Simulation summary

- C14H11CdClN4S in P-1: HSE06 calculated direct gap E_g^dir 3.02 eV, calculated band gap in the presence of spin-orbit coupling 2.97 eV
- Ba2TeSe5 in Cm: r2SCAN+rVV10 calculated direct gap E_g^dir 0.69 eV, calculated band gap in the presence of spin-orbit coupling 0.64 eV
- Cs4KPu3O12 in Immm: HSE06 calculated direct gap E_g^dir 2.21 eV
- Sc6WO12 in R-3: HSE06 calculated direct gap E_g^dir 4.84 eV, calculated band gap in the presence of spin-orbit coupling 4.61 eV, calculated smallest same-k valence-to-conduction gap with SOC 4.68 eV
- POF in Pna2_1: HSE06 calculated direct gap E_g^dir 4.77 eV, calculated band gap in the presence of spin-orbit coupling 4.77 eV
- Pt2SnS6 in C2/m: GW (G₀W₀@r2SCAN) calculated direct gap E_g^dir 2.30 eV, spectral weight of the quasiparticle peak at the VBM 0.74, quasiparticle residue at the bottom of the conduction band 0.77, calculated band gap in the presence of spin-orbit coupling 2.03 eV, calculated smallest same-k valence-to-conduction gap with SOC 2.30 eV
- Ba6Ge2NH in P2_1/c: HSE06 calculated direct gap E_g^dir 0.93 eV, calculated band gap in the presence of spin-orbit coupling 0.89 eV
- NaAg2UCl8 in P-1: HSE06 calculated direct gap E_g^dir 1.91 eV
- Ba3SnS4 in Pmm2: HSE06 calculated direct gap E_g^dir 1.29 eV, calculated band gap in the presence of spin-orbit coupling 1.27 eV, calculated smallest same-k valence-to-conduction gap with SOC 1.27 eV
- Ba8Cr3N8 in C2/m: HSE06 calculated direct gap E_g^dir 0.35 eV
- Ca5Si2N6 in C2/m: GW (G₀W₀@r2SCAN) calculated direct gap E_g^dir 4.36 eV, spectral weight of the quasiparticle peak at the VBM 0.77, quasiparticle residue at the bottom of the conduction band 0.82
- Hg3SnS2F6 in P-3m1: HSE06 calculated direct gap E_g^dir 4.89 eV, calculated band gap in the presence of spin-orbit coupling 4.54 eV, calculated smallest same-k valence-to-conduction gap with SOC 4.77 eV